DFT results

* A-La₂O₃, vacancy–Y defect pair (V_O–Y_La), charge +1, spin 1/2, on the O site with 6 La at a mean 2.73 Å, about Cs symmetry, nucleus: La with 7 O at 2.35 to 2.78 Å, 6.14 Å from the atom with the most spin, mean of 2 alike: DD-PBE0 on HSE06 geometries (remark: the isotropic part lacks core polarization) isotropic part of the ¹³⁹La hyperfine tensor 12.2 MHz, anisotropic HF constant b of ¹³⁹La (defined by A∥ = a + 2b) 0.20 MHz
* monoclinic HfO₂ [P2₁/c, monoclinic], La–C defect pair (La_Hf–C_O), charge +2, spin 1/2, on the O site with 3 Hf at a mean 2.08 Å, about C1 symmetry, nucleus: La with 7 O at 2.23 to 2.90 Å, part of the defect, 3.22 Å from the atom with the most spin: r2SCAN on HSE06 geometries (remark: the isotropic part lacks core polarization) isotropic part of the ¹³⁹La hyperfine tensor 12.4 MHz, anisotropic HF constant b of ¹³⁹La (defined by A∥ = a + 2b) 4.58 MHz